Simulation summary

[LAK on r²SCAN geometries] a-In–Ga–Zn–O with cation ratio In:Ga:Zn = 4:1:1, O atom (bonded to 3 In; 3.78 Å from the defect) at an O vacancy holding two H (charge +2; as one H on metal and a hydroxyl; the missing O was bonded to 3 In and 1 Zn; nearest metals In at 2.1 Å, In at 2.3 Å, Zn at 2.3 Å, In at 2.6 Å and Ga at 3.3 Å) (remark: such values missed their lab check; a learned potential made the glass): ¹⁷O quadrupolar coupling constant C_Q = 5.33 MHz
[HSE06 on r²SCAN geometries] amorphous InGaO_x (In/Ga = 2/1), O atom (bonded to 4 In; 3.34 Å from the defect) at an O vacancy (charge 0; the missing O was bonded to 4 In; nearest metals In at 1.8 Å, In at 2.1 Å, In at 2.3 Å, In at 2.7 Å and Ga at 3.7 Å) (remark: such values missed their lab check; a learned potential made the glass): ¹⁷O quadrupolar coupling constant C_Q = 2.32 MHz
[r2SCAN] amorphous In-Zn oxide (In:Zn = 5:1), O atom (bonded to 4 In; 3.85 Å from the defect) at interstitial H (charge +1; as a hydroxyl; nearest metals Zn at 2.5 Å, In at 2.6 Å, In at 2.7 Å, In at 2.9 Å and In at 3.1 Å) (remark: such values missed their lab check; a learned potential made the glass): ¹⁷O quadrupolar coupling constant C_Q = -1.92 MHz, asymmetry parameter of the nuclear quadrupole interaction = 0.38
[HSE06 on r²SCAN geometries] a-In–Ga–Zn–O with cation ratio In:Ga:Zn = 2:1:3, O atom (bonded to 2 In and 2 Zn; 2.61 Å from the defect) at an O vacancy holding one H (charge +1; as H on metal; the missing O was bonded to 4 In; nearest metals In at 2.1 Å, In at 2.2 Å, In at 2.4 Å, In at 2.7 Å and Zn at 3.0 Å) (remark: such values missed their lab check; a learned potential made the glass): ¹⁷O quadrupolar coupling constant C_Q = 2.69 MHz
[HSE06 on r²SCAN geometries] a-In–Ga–Zn–O with cation ratio In:Ga:Zn = 1:1:2, O atom (bonded to 2 In and 1 Zn; to 3 In without the defect; 2.96 Å from the defect) at interstitial H (charge -1; as H on metal; nearest metals Zn at 1.6 Å, Ga at 1.8 Å, Zn at 2.9 Å, Ga at 3.0 Å and Ga at 3.3 Å) (remark: such values missed their lab check; a learned potential made the glass; usually not the lowest form at this charge; includes a lasting rearrangement of the glass): ¹⁷O quadrupolar coupling constant C_Q = 5.39 MHz
[r2SCAN] amorphous GaZnO_x (Ga/Zn = 2/1), O atom (bonded to 2 Ga and 1 Zn; 3.13 Å from the defect) at interstitial H (charge -1; as a hydroxyl; nearest metals Ga at 2.3 Å, Zn at 2.5 Å, Ga at 2.7 Å, Zn at 2.8 Å and Ga at 2.9 Å) (remark: such values missed their lab check; a learned potential made the glass; metals trap two of the electrons): ¹⁷O quadrupolar coupling constant C_Q = 5.96 MHz, asymmetry parameter of the nuclear quadrupole interaction = 0.30
[r²SCAN with semicore states] amorphous GaZnO_x (Ga/Zn = 5/1), O atom (bonded to 2 Ga and 1 Zn at 1.82 to 1.94 Å), undefected host, quenched structure no. 3 (remark: such values missed their lab check; a learned potential made the glass): ¹⁷O quadrupolar coupling constant C_Q = 5.37 MHz
[r2SCAN] a-In–Ga–Zn–O with cation ratio In:Ga:Zn = 2:3:1, O atom (neighbours Ga at 1.80 Å (which has 5 O), In at 2.03 Å (6 O), In at 2.11 Å (6 O); 3.92 Å from the defect) at an O vacancy (charge 0; the missing O was bonded to 1 In, 1 Ga and 2 Zn; nearest metals Ga at 1.3 Å, Zn at 1.8 Å, Zn at 1.9 Å, In at 2.4 Å and In at 3.3 Å) (remark: such values missed their lab check; a learned potential made the glass; the sign means little, as η is near 1): ¹⁷O quadrupolar coupling constant C_Q = 3.76 MHz, asymmetry parameter of the nuclear quadrupole interaction = 0.82
[r²SCAN with semicore states] a-In–Ga–Zn–O with cation ratio In:Ga:Zn = 3:1:1, O atom (bonded to 1 In and 2 Ga at 1.86 to 2.08 Å), undefected host, quenched structure no. 8 (remark: such values missed their lab check; a learned potential made the glass): ¹⁷O quadrupolar coupling constant C_Q = 6.11 MHz
[HSE06 on r²SCAN geometries] a-In–Ga–Zn–O with cation ratio In:Ga:Zn = 3:1:2, O atom (bonded to 3 In and 1 Zn; 2.86 Å from the defect) at interstitial H (charge -1; as H on metal; nearest metals In at 1.8 Å, Zn at 2.0 Å, Ga at 2.7 Å, In at 2.8 Å and Zn at 2.9 Å) (remark: such values missed their lab check; a learned potential made the glass; usually not the lowest form at this charge; includes a lasting rearrangement of the glass): ¹⁷O quadrupolar coupling constant C_Q = 1.74 MHz
[r²SCAN with semicore states] amorphous InZnO_x (In/Zn = 1/5), O atom (bonded to 2 In and 2 Zn at 1.98 to 2.20 Å), undefected host, quenched structure no. 3 (remark: such values missed their lab check; a learned potential made the glass; the sign means little, as η is near 1): ¹⁷O quadrupolar coupling constant C_Q = -2.86 MHz
[HSE06 on r²SCAN geometries] amorphous InGaO_x (In/Ga = 1/5), O atom (bonded to 3 Ga; 2.43 Å from the defect) at interstitial H (charge -1; as H on metal; nearest metals Ga at 1.6 Å, Ga at 1.7 Å, Ga at 2.7 Å, Ga at 3.1 Å and Ga at 3.1 Å) (remark: such values missed their lab check; a learned potential made the glass; usually not the lowest form at this charge): ¹⁷O quadrupolar coupling constant C_Q = 6.76 MHz
[LAK on r²SCAN geometries] amorphous GaZnO_x (Ga/Zn = 1/1), O atom (bonded to 2 Ga and 2 Zn at 1.92 to 2.08 Å), undefected host, quenched structure no. 3 (remark: such values missed their lab check; a learned potential made the glass): ¹⁷O quadrupolar coupling constant C_Q = 2.85 MHz
[LAK on r²SCAN geometries] amorphous InZnO_x (In/Zn = 2/1), O atom (bonded to 3 In and 1 Zn at 2.06 to 2.30 Å), undefected host, quenched structure no. 6 (remark: such values missed their lab check; a learned potential made the glass): ¹⁷O quadrupolar coupling constant C_Q = 1.28 MHz
[HSE06 on r²SCAN geometries] amorphous InGaZnO4, O atom (bonded to 1 In, 1 Ga and 1 Zn; 3.56 Å from the defect) at an O vacancy holding one H (charge -1; as H on metal; the missing O was bonded to 2 Ga and 1 Zn; nearest metals Ga at 1.4 Å, Zn at 1.9 Å, Ga at 2.3 Å, Ga at 3.0 Å and Zn at 3.4 Å) (remark: such values missed their lab check; a learned potential made the glass; it may ionize in a larger cell; metals trap two of the electrons, and in HSE06 such forms are almost never as stable as charge +1): ¹⁷O quadrupolar coupling constant C_Q = 5.51 MHz
[LAK on r²SCAN geometries] amorphous Ga2O3, O atom (bonded to 3 Ga; 2.88 Å from the defect) at an O vacancy holding one H (charge -1; as H on metal; the missing O was bonded to 3 Ga; nearest metals Ga at 1.9 Å, Ga at 2.0 Å, Ga at 2.2 Å, Ga at 3.0 Å and Ga at 3.2 Å) (remark: such values missed their lab check; a learned potential made the glass; metals trap two of the electrons): ¹⁷O quadrupolar coupling constant C_Q = 5.00 MHz
[LAK on r²SCAN geometries] amorphous In-Ga-Zn oxide (In:Ga:Zn = 4:2:3), O atom (bonded to 2 In and 2 Zn; 3.38 Å from the defect) at an O vacancy with one H 3.4 Å away (charge -1; as H on metal; the missing O was bonded to 1 In, 1 Ga and 2 Zn; the metals nearest to the vacant site are In at 1.4 Å, In at 2.1 Å, In at 2.1 Å, Zn at 3.0 Å and Ga at 3.4 Å) (remark: such values missed their lab check; a learned potential made the glass; metals trap two of the electrons, and in HSE06 such forms are almost never as stable as charge +1): ¹⁷O quadrupolar coupling constant C_Q = -1.78 MHz
[r2SCAN] a-In–Ga–Zn–O with cation ratio In:Ga:Zn = 1:2:1, O atom (of a hydroxyl; neighbours Ga at 1.96 Å (which has 5 O), Zn at 2.06 Å (3 O); H at 0.969 Å; 0.97 Å from the defect) at interstitial H (charge -1; as a hydroxyl; nearest metals Zn at 2.5 Å, Ga at 2.5 Å, Ga at 2.6 Å, Zn at 2.9 Å and Ga at 3.1 Å) (remark: such values missed their lab check; a learned potential made the glass; it may ionize in a larger cell; metals trap two of the electrons, and in HSE06 such forms are almost never as stable as charge +1; includes a lasting rearrangement of the glass; the sign means little, as η is near 1): ¹⁷O quadrupolar coupling constant C_Q = -6.13 MHz, asymmetry parameter of the nuclear quadrupole interaction = 0.93
[HSE06 on r²SCAN geometries] a-In–Ga–Zn–O with cation ratio In:Ga:Zn = 3:2:1, O atom (bonded to 2 In and 1 Ga; 3.14 Å from the defect) at an O vacancy holding one H (charge +1; as H on metal; the missing O was bonded to 1 In, 2 Ga and 1 Zn; nearest metals Ga at 1.8 Å, In at 2.0 Å, Ga at 2.6 Å, Zn at 3.1 Å and Ga at 3.2 Å) (remark: such values missed their lab check; a learned potential made the glass): ¹⁷O quadrupolar coupling constant C_Q = 4.59 MHz
[LAK on r²SCAN geometries] amorphous In-Ga-Zn oxide (In:Ga:Zn = 2:1:1), O atom (bonded to 3 In and 1 Zn at 2.02 to 2.31 Å), defect-free, quenched sample 8 (remark: such values missed their lab check; a learned potential made the glass): ¹⁷O quadrupolar coupling constant C_Q = 2.22 MHz
[r2SCAN] amorphous In-Zn oxide (In:Zn = 1:1), O atom (bonded to 4 In; 2.63 Å from the defect) at an O vacancy holding two H (charge 0; as two H on metals; the missing O was bonded to 3 In and 1 Zn; nearest metals Zn at 1.9 Å, In at 2.1 Å, In at 2.2 Å, In at 2.8 Å and In at 3.0 Å) (remark: such values missed their lab check; a learned potential made the glass): ¹⁷O quadrupolar coupling constant C_Q = 2.62 MHz, asymmetry parameter of the nuclear quadrupole interaction = 0.86
[LAK on r²SCAN geometries] amorphous InZnO_x (In/Zn = 1/2), O atom (bonded to 1 In and 2 Zn; to 2 In and 2 Zn without the defect; 2.23 Å from the defect) at an O vacancy (charge 0; the missing O was bonded to 2 In and 2 Zn; nearest metals Zn at 2.1 Å, Zn at 2.2 Å, In at 2.3 Å, In at 2.6 Å and Zn at 3.3 Å) (remark: such values missed their lab check; a learned potential made the glass): ¹⁷O quadrupolar coupling constant C_Q = -4.04 MHz
[HSE06 on r²SCAN geometries] amorphous In-Ga-Zn oxide (In:Ga:Zn = 5:1:3), O atom (bonded to 3 In; to 4 In without the defect; 3.01 Å from the defect) at an O vacancy (charge +2; the missing O was bonded to 2 In and 2 Zn; nearest metals Zn at 2.4 Å, In at 2.6 Å, Zn at 2.6 Å, In at 2.7 Å and In at 3.3 Å) (remark: such values missed their lab check; a learned potential made the glass; includes a lasting rearrangement of the glass): ¹⁷O quadrupolar coupling constant C_Q = 5.10 MHz
[HSE06 on r²SCAN geometries] amorphous Ga-Zn oxide (Ga:Zn = 1:5), O atom (bonded to 1 Ga and 2 Zn; 2.35 Å from the defect) at an O vacancy holding one H (charge -1; as H on metal; the missing O was bonded to 1 Ga and 3 Zn; nearest metals Zn at 1.6 Å, Zn at 2.2 Å, Zn at 2.2 Å, Ga at 2.3 Å and Zn at 3.3 Å) (remark: such values missed their lab check; a learned potential made the glass; it may ionize in a larger cell; metals trap two of the electrons, and in HSE06 such forms are almost never as stable as charge +1): ¹⁷O quadrupolar coupling constant C_Q = 3.87 MHz